Simulation summary

With PBE+U, we obtain for CsRb₂VF₇ in P4/mbm a formation enthalpy of -3.1 eV atom⁻¹.
With SevenNet-l3i5 (machine-learned potential), we obtain for K₂PdBr₃Cl in Amm2 a formation enthalpy of -1.3 eV atom⁻¹.
With PBEsol, we obtain for KHP₂O₆ in R32 a formation enthalpy of -1.1 eV atom⁻¹.
With LDA, we obtain for Sc3AlN4 in P-6m2 (remark: doubtful: it includes the strain energy of another functional's geometry) a formation enthalpy of -1.9 eV atom⁻¹.
Calculations on TiZr₃S₂Se₆ in Pm with PBE (remark: doubtful: it includes the strain energy of another functional's geometry) yield a formation enthalpy of -1.3 eV atom⁻¹.
With PET-MAD-S 1.6 (machine-learned potential), we obtain for In4AlN3As2 in R3m a formation enthalpy of -0.1 eV atom⁻¹.
With vdW-DF-cx, we obtain for In₂AlGaN₄ in Pm (remark: doubtful: it includes the strain energy of another functional's geometry) a formation enthalpy of -0.5 eV atom⁻¹.
With PBEsol, we obtain for Au₃In₂Sn in C2/m a formation enthalpy of -0.1 eV atom⁻¹.